crystal & space group & system & theory & calculated widest gap near the Fermi level [eV] & calculated gap between filled and empty levels [eV] \\
\hline
GeSiC$_2$ & R3m, No. 160 & neutral C vacancy (V$_{C}$) (next to 3 Ge and 1 Si), 28 atoms per supercell & PBE & 1.599 & 0.000 \\